Formula, Space group, Theory, Remark, Hole effective mass m_h* harmonically averaged over directions [m_e]
MgCdSSe, Cm, DFT-r2SCAN, doubtful, 0.642
Pt2RbCsFr2H4, Amm2, DFT-r2SCAN, doubtful, 1.183